Computed values

formula	space group	theory	bulk elastic modulus [GPa]
Ga2ZnCuIr2Zr3	Amm2	DFT (r2SCAN)	155